According to ωB97M-V/SMD//B3LYP-D4, neutral aqueous hydrolysis of Ga(OH)₂(H₂O)–AsH₂ (a cluster mimicking GaAs) at the Ga–As bond (hydrolysis in pure water, 4 additional explicit water molecules) (remark: this method missed its lab check; includes the metal's uptake of water; the metal may hold too few waters) has a Gibbs energy of the intermediate relative to the separated reactants (with the bond whole and no new group other than water on the metal, 25 °C) of 16.2 kJ/mol.
According to PBE0-D3(BJ)/SMD//B3LYP-D4, the aqueous cleavage of the Si-O bond of SiF-O at a corner of the cube Si8O12, whose other corners bear H (a cluster model of SiO2) by water (3 additional explicit water molecules, pure water, associative mechanism) (remark: this method missed its lab check) has a Gibbs energy of the intermediate relative to the separated reactants (adduct, 25 °C) of 51.2 kJ/mol, a Gibbs energy of the second transition state relative to the separated reactants (Si-O breaks and 2 H transfers, 25 °C) of 67.5 kJ/mol and a Gibbs energy of the product complex relative to the separated reactants (25 °C) of 10.3 kJ/mol.